Computed values

compound  space group  case  functional  remark  result
β-Si₃N₄(0001) with 6.0 NH₂/nm² and 6.0 NH/nm²  -  band of the antisymmetric Si-N stretch of NH2 bonded to two Si (one mode per cell) at the reacting site after the step N-H* + MoF6 → N-MoF5* + HF, A_cell = 1.5 nm²  PBEsol  not checked against measurements; other bonds also changed, which the equation doesn't show; the product may have lower forms; less sure, as it couples to atoms that were held  infrared intensity I⊥ (per cell, field perpendicular to the surface plane) 1.5 km/mol
3C-SiC  F4̄3m  B_C-V_C pair, 3C polytype, charge 0, spin 1/2, about Cs symmetry, nucleus: Si with 3 C at 1.86 to 1.91 Å, 3.19 Å from the atom with the most spin, mean of 2 alike  r²SCAN on HSE06 geometries  the isotropic part lacks core polarization  isotropic HFCC of ²⁹Si -132 MHz; ²⁹Si dipolar hyperfine coupling T (A∥ = a_iso + 2T) -16.4 MHz
the reaction AlCpI2* → AlCpI* + I* on Al/Rh-terminated RhAl(110)  -  -  rev-vdW-DF2  this method missed its lab check; an adsorbate's ring lies on the surface, and has nearly left its metal  forward activation barrier from the adsorbed reactant 0.13 eV
F-terminated α-cristobalite SiO₂(101) (4.9 F/nm²)  -  surface Si atom (bonded to F and 3 O, and to N of the adsorbate; 1.2 Å below the adsorbate-free surface's top heavy atom) beside reacted Zr(NMe2)4 (split into C6H18FN3Zr (with F from the slab, on O and Si) and C2H6N (on Si)), areal coverage of 0.61 per square nanometer  r²SCAN ΔSCF on r²SCAN+rVV10 geometries  its lab check passed, but had no case like this; other products may be lower  Si 2p3/2 core ionization energy (relative to the vacuum level of the surface with no adsorbate, calibrated using one experimental peak) 109.48 eV; Si 2p3/2 core-level shift with respect to the substrate line -0.30 eV; initial-state contribution to the Si 2p3/2 core-level shift relative to the substrate peak 0.08 eV; final-state contribution to the Si 2p3/2 core-level shift relative to the substrate peak -0.38 eV
amorphous In-Zn oxide (In:Zn = 2:1)  -  In atom (bonded to 6 O; 3.81 Å from the defect) at interstitial H (charge -1; as H on metal; nearest metals Zn at 1.7 Å, In at 1.9 Å, Zn at 2.8 Å, Zn at 3.0 Å and Zn at 3.4 Å)  r2SCAN  such values missed their lab check, which had only other elements; a learned potential made the glass; usually not the lowest form at this charge; includes a lasting rearrangement of the glass  indium-115 quadrupolar coupling C_Q -171 MHz; quadrupolar asymmetry parameter ηQ 0.64
clean iridium (111) surface  -  ordered monolayer of the carboxylic acid C12H24O3 (R-COOH → RCOO* + ½ H2, R = 11-hydroxyundecyl), areal density 4.49 nm⁻², 2-molecule supercell  rev-vdW-DF2  -  gauche defect count of the molecular tails 0 per cell; average number of bonds to the surface 2 per molecule; average length of the bonds between the molecule's oxygen and surface iridium 2.11 Å
amorphous In-Ga-Zn oxide (In:Ga:Zn = 2:1:2)  -  O atom (neighbours Ga at 1.82 Å (which has 4 O), Zn at 2.01 Å (4 O), In at 2.28 Å (5 O), In at 2.46 Å (6 O); 3.28 Å from the defect) at an O vacancy (charge +2; the missing O was bonded to 3 In; nearest metals In at 2.3 Å, In at 2.4 Å, In at 2.5 Å, Zn at 3.2 Å and In at 3.4 Å), 1 eV broadening, energy scale calibrated to ZnO's measured peak  r²SCAN with half a core hole  not checked against measurements; a learned potential made the glass; includes a lasting rearrangement of the glass  O K-edge XAS peak cross-section (1st of 2 peaks) 1.15 Mb; O K-edge XAS intensity at the top of peak 2 of 2 (as a cross section) 0.96 Mb
out-diffusion of H toward the Si/Ti-terminated C54 TiSi₂(131) surface  -  axes a < b < c, the most weakly bound atom of an adsorbed layer of 9.5 H atoms/nm² (7 per cell), with the others left on the surface, from its most stable site up to 2.15 Å deep to that on the surface  BEEF-vdW on rescaled rev-vdW-DF2 geometries  not checked against measurements  overall ΔE‡ (no ZPE correction) 0.18 eV